amorphous In-Ga oxide (In:Ga = 1:2), O atom (of those within 4 Å) whose 1s level changes most at an O vacancy (charge 0) by r2SCAN ΔSCF (remark: not checked against measurements; a learned potential made the glass; some sites include a lasting rearrangement of the glass) -> O 1s core-level shift (CLS) averaged over 9 sites and referenced to the mean O binding energy in the defect-free film -0.20 eV, O 1s binding energy minus its mean over O atoms in the defect-free film, lowest of 9 sites -1.09 eV, O 1s core-level shift (CLS) from the mean O 1s BE of the defect-free film, maximum across 9 sites 0.58 eV, 1σ scatter in ΔEB(O 1s) over 9 sites 0.48 eV, O 1s core-level shift (CLS) from the mean O 1s binding energy of the defect-free film, averaged over the 3 sites with 2 In and 1 Ga nearest neighbours -0.60 eV, O 1s core-level shift (CLS) from the mean O 1s binding energy of the defect-free film, averaged over the 3 sites with 1 In and 2 Ga nearest neighbours -0.14 eV